crystal; symmetry; functional; DOS near EF (about ±0.2 eV) [states/eV per atom]
Ni2CuS6; C2/m; r²SCAN+D3(BJ); 0.546